Simulation summary

SrPtPb (P213, no. 198), +3% equibiaxial strain in (001) by r²SCAN -> volume per atom 30.9 A^3/atom